Sr3Mg4Ge4 (strontium magnesium germanide) in Immm was studied in r2SCAN+rVV10, where its elastic shear modulus equals 41 GPa and its Young's modulus equals 97 GPa.
AgScSe2 (silver scandium selenide) in P-3m1 was studied in DFT-HSE06, where its computed VBM–CBM gap equals 1.53 eV.
Within phonons at Γ and the response to a field (r2SCAN+rVV10), Ag3SbTe3 in R-3 (temperature: 300, carriers: holes, doping: 19) is found to have a total (electronic + ionic) dielectric constant passed to AMSET of 98.6 and an effective polar phonon frequency in energy units of 14 meV.
The (0 4 1) face of intermetallic Pd5CuIn2 in Pbam was studied in DFT-r2SCAN, where its γ_surf equals 1.26 J/m2.